## Sn4Cu3Au in P-3m1, +1% [11-20] uniaxial strain
SCAN results
N(E) within ~0.2 eV of E_F: 0.310 states/eV per atom

## Al2ZnGeO6 in P4/mmm
DFT-PBEsol results
N(E) within ~0.2 eV of E_F: 0.200 states/eV per atom